With PBEsol on HSE06 geometries, we obtain for interstitial H (charge -1; 1.5 Å into the amorphous Al2O3 from the interface; nearest its centre are H at 0.0 Å, Al at 1.7 Å and Al at 1.9 Å) in a stack of amorphous Al2O3 on an amorphous SiO2 substrate (remark: atoms' shifts narrowly missed their lab check; one small model of the interface) an initial-state Al 2p binding-energy shift caused by the defect (one atom 1.7 Å from the defect's centre) of -0.69 eV, an initial-state Al 2p binding-energy shift caused by the defect (one atom 1.9 Å from the defect's centre) of -0.12 eV, an initial-state O 1s binding-energy shift caused by the defect (one atom 2.3 Å from the defect's centre, the lower in value of 2 sorts there) of -0.71 eV, an initial-state O 1s binding-energy shift caused by the defect (one atom 2.3 Å from the defect's centre, the higher in value of 2 sorts there) of -0.61 eV, an initial-state O 1s binding-energy shift caused by the defect (one atom 2.5 Å from the defect's centre, the lower in value of 2 sorts there) of -0.99 eV and an initial-state O 1s binding-energy shift caused by the defect (one atom 2.5 Å from the defect's centre, the higher in value of 2 sorts there) of -0.36 eV.